First-principles data

Formula  Space group  System  Method  Remark  E_form [eV/atom]
ordered PtTe₀.₅Se₁.₅  C2/m, monoclinic  -  r2SCAN+rVV10  -  -0.41
BaIr0.25Rh0.75In2  Cmcm  random alloy  r2SCAN  -  -0.57
SrV2(P2O7)2  P-1  -  r2SCAN+U  -  -2.71
LaCo₀.₂₅Ti₀.₇₅O₃  Pnma, orthorhombic  statistically disordered mixed crystal  r2SCAN+U  -  -3.41
Zn₀.₇₅Ni₀.₂₅Pt  P4/mmm, tetragonal  statistically disordered mixed crystal  r2SCAN  -  -0.50
RhAl0.733Zn0.267  Pm-3m  random alloy  r2SCAN  -  -1.02
La₃Ir₀.₂₅Sb₀.₇₅O₇  Cmcm, orthorhombic  statistically disordered mixed crystal  r2SCAN  -  -3.08
SnAs₀.₅Te₀.₅  Fm-3m, cubic  statistically disordered mixed crystal  r2SCAN+rVV10  -  -0.14
In₂Se  Pnnm, orthorhombic  -  r2SCAN+rVV10  -  -0.31
MgSeO₃·2H₂O  P2₁/c, monoclinic  -  r2SCAN  -  -1.40
Ni₀.₅Al₃.₅C₃  R-3m, rhombohedral  statistically disordered mixed crystal  r2SCAN  -  -0.03
Ba4PtCu  P2/m  -  r2SCAN+rVV10  -  -0.29
AgAlTe1.25S0.75  I-42d  random alloy  r2SCAN+rVV10  -  -0.55
Al₃SbC₃  R-3m, rhombohedral  statistically disordered mixed crystal  r2SCAN  The cell didn't keep the structure that is given, since its atoms moved up to 1.8 Å from their sites and it was strained by 5%, so its values are those of a distorted form  0.26
YAs₀.₅V₀.₅O₄  I4₁/amd, tetragonal  statistically disordered mixed crystal  r2SCAN  -  -2.96
Ta₀.₅Nb₀.₅S₃  P2₁/m, monoclinic  statistically disordered mixed crystal  r2SCAN+rVV10  -  -0.97
SrGdYO₄  Pnma, orthorhombic  statistically disordered mixed crystal  r2SCAN  -  -3.57
ThPb3  Pm-3m  -  r2SCAN  -  -0.32
AlTa₀.₆₅Nb₀.₃₅O₄  C2/m, monoclinic  statistically disordered mixed crystal  r2SCAN  -  -3.16
TlTiSbO₄  P2₁/m, monoclinic  -  r2SCAN+rVV10  -  -2.07
Zr₀.₇₅Hf₀.₂₅O₂  Pbca, orthorhombic  statistically disordered mixed crystal  r2SCAN  -  -3.74
Bi₃InSn₂Se₈  C2/m, monoclinic  -  r2SCAN+rVV10  -  -0.48
Ba₂Pt₃O₈  C2/m, monoclinic  -  r2SCAN  -  -1.45
Cu0.5Ag0.5AlTe2  I-42d  random alloy  r2SCAN+rVV10  -  -0.39
CrAsTe₄  P2/m, monoclinic  -  r2SCAN+rVV10  -  -0.15
HfSe₃  P2₁/m, monoclinic  -  r2SCAN+rVV10  -  -1.17
In₂AlSnSe₆  C2/c, monoclinic  -  r2SCAN+rVV10  -  -0.60
Ge₀.₅V₀.₅O₂  P4₂/mnm, tetragonal  statistically disordered mixed crystal  r2SCAN+U  -  -2.19
TiCrGeC  P63/mmc  random alloy  r2SCAN  -  -0.45
Sr₄Ir₀.₂₅Pd₀.₇₅O₆  R-3c, rhombohedral  statistically disordered mixed crystal  r2SCAN  -  -2.46
GeSb₄S₇  P2₁/m, monoclinic  -  r2SCAN+rVV10  -  -0.30
MgTa1.286Bi0.714O6  P42/mnm  random alloy  r2SCAN  -  -2.50